Al₃InO₆ in R3, neutral native aluminum interstitial, 40-atom cell by PBE → calculated widest gap near the Fermi level 2.534 eV, calculated gap between filled and empty levels 0.000 eV
zinc-blende AlP in F-43m, (110) surface, 9.7 Å film by RPBE+D3 → ionization energy 5.65 eV